Simulation summary

| crystal | space group | system | theory | remark | result |
|---|---|---|---|---|---|
| KO12Sr3Ta2Ti2 | P4/mmm, tetragonal | - | r2SCAN meta-GGA | - | √⟨v_F²⟩ 3.92 10⁵ m/s |
| BeCo2O4 | Pnma, orthorhombic | - | r2SCAN meta-GGA | - | bulk modulus B 255 GPa |
| Al4C5Hf2 | R-3m, rhombohedral | gap: HSE06, wavelength: 248, period: 100, width: 30, height: 150 | an index that was given by hand | a lower bound, with an index that was given by hand | WGP ER (λ = 248 nm) 66.1 dB |
| Pd2RbS3 | R-3m, rhombohedral | - | r2SCAN+rVV10 | - | bulk modulus B 36 GPa |
| Al2GeTe | I-42d, tetragonal | - | HSE06+D3 | - | calculated Eg (with SOC) 1.40 eV; formation energy ΔEcp relative to the most competing phases 25 meV per atom |
| AlBaLiO12Si3V2 | P21, monoclinic | temperature: 300 | Boltzmann equation in r2SCAN+U | without scattering by spins | Tr(κph)/3 at 300 K from the phonon Boltzmann equation at the r2SCAN+U level 3.16 W/(m K); lattice thermal conductivity κl along the lowest-conductivity direction, calculated with r²SCAN+U at 300 K 0.85 W/(m K); lattice thermal conductivity anisotropy κ_max/κ_min at 300 K (r2SCAN+U) 5.2 |
| ZnTa2O6 | P42/mnm | - | r2SCANh | - | electronic part of the relative permittivity (εel) 4.79; lowest zone-center optical phonon frequency 29 cm-1; maximum zone-center phonon frequency with LO-TO splitting 906 cm-1 |
| LaLiY2 | R-3m, rhombohedral | - | r2SCAN meta-GGA | - | magnetic moment per atom 0.07 μB per atom |
| Mg6As3P | P-3m1 | temperature: 300 | Boltzmann equation in PET-MAD, on a structure that the potential relaxed and DFT didn't | - | ratio of coherences' conductivity κC to total lattice thermal conductivity at 300 K (Boltzmann equation, machine-learned force field) 21.08 %; relative contribution of four-phonon processes to the scattering of heat-carrying modes at 300 K, from the Boltzmann transport equation with a machine-learned potential 13.2 %; mean free path above which phonons carry half of the heat at 300 K (Boltzmann transport, machine-learned potential) 18.7 nm; a-axis lattice thermal conductivity at 300 K (BTE, machine-learned potential) 1.69 W/(m K); MLIP-based phonon thermal conductivity in the b direction at 300 K from Boltzmann transport theory 1.69 W/(m K); lattice thermal conductivity along the c axis at 300 K (BTE, MLIP) 1.78 W/(m K) |
| Cu3GeO4 | R3m, rhombohedral | - | r2SCAN meta-GGA | - | average volume per atom 11.7 A^3/atom |
| BiHgNaSr | F-43m, cubic | - | HSE06 hybrid DFT | - | calculated E_gap 0.61 eV |
| CaNb5In4 | P4/mmm | spin-orbit: if heavy | r2SCAN with the coupling to phonons | - | Sommerfeld coefficient γ (r2SCAN, SOC-corrected where applicable) 27.12 mJ/(mol K²) |
| AsCa2NaS4Y2 | C2/m, monoclinic | carriers: holes | HSE06 with spin-orbit coupling where it matters, averaged at 300 K, over all directions | - | avg. mh* at the HSE06 level 0.45 m_0 |
| In3La4 | I4/mmm, tetragonal | - | r2SCAN meta-GGA | - | formation enthalpy -0.55 eV atom⁻¹ |
| P3S4Y8 | C2/m, monoclinic | - | r2SCAN, with independent particles | - | imaginary refractive index k of the film at 365 nm 1.23; index of refraction of the film at 365 nm 2.33 |
| AgCd2InS4 | Cm, monoclinic | - | strained cells' levels (r2SCAN, without spin-orbit coupling) | - | CBM deformation potential E_def 3.9 eV |